{"formula": "a-InGaZnO4 (low density, 5.24 g/cc)", "case": "O atom (bonded to 1 In and 2 Ga; 3.23 Å from the defect) at interstitial H (charge -1; as H on metal; nearest metals In at 1.9 Å, In at 2.1 Å, Ga at 3.1 Å, Zn at 3.3 Å and Zn at 3.5 Å)", "xc": "HSE06 on r2SCAN geometries", "remark": "such values missed their lab check; a learned potential made the glass; usually not the lowest form at this charge", "¹⁷O QCC (C_Q) [MHz]": 5.55}